orthorhombic thallium(I) nitrate by r2SCAN -> modulus of rigidity (G) 10.5 GPa, Young modulus 28.2 GPa, Poisson's coefficient ν 0.34, density 5.87 g/cm^3, bulk modulus of elasticity 28.6 GPa, elastic anisotropy index Aᵁ 0.54; vs lab value: density = 5556 kg/m³ (294 K), bulk modulus = 23.5 GPa
orthorhombic CuMg₄Ca (Pmma) by r2SCAN -> Mg–Cu nearest-neighbor distance 2.63 Å, Ca–Cu nearest-neighbor distance 3.02 Å
hexagonal Hf₆BBi₂ (P-62m) by r2SCAN -> average interband contribution to Im(ε) in the 800–2500 nm range 31
monoclinic TiMgBaF₇ (P2₁/c) by r²SCAN+U shifted to the HSE06 gap -> index of refraction at 589 nm along a principal axis tilted 22° from a 1.51, real part of the refractive index for E ∥ b at 589 nm 1.52, refractive index at 589 nm at 25° to the c axis 1.54